compound  case  method  total energy per atom referenced to zero strain [meV atom⁻¹]  tension-positive uniaxial stress [GPa]
cementite-type Co<sub>3</sub>C  uniaxial strain ∥ [100]: -3.6%, transverse dimensions constant  MACE-MPA-0 (machine-learned potential)  14.62  -15.54